First-principles data

crystal; space group; method; result
Ba₂SrGe₁₂O₂₇; C2; r2SCAN; "Sr quadrupolar coupling constant C_Q (absolute value) 59.0 MHz; highest Sr NQR frequency 9.46 MHz"
Sr2GaAsTe5; Cmc21; r2SCAN+rVV10; "As quadrupolar coupling constant C_Q (absolute value) 46.0 MHz; highest As NQR frequency 23.4 MHz"
Ti₄RuCu; P4/mmm; r2SCAN; "Cu quadrupolar coupling constant C_Q (absolute value) 23.8 MHz; highest Cu NQR frequency 11.9 MHz"
Ba₂Mg₁₅Zn₂; R3̄m; r2SCAN; "Zn quadrupolar coupling constant C_Q (absolute value) 4.26 MHz; highest Zn NQR frequency 1.28 MHz"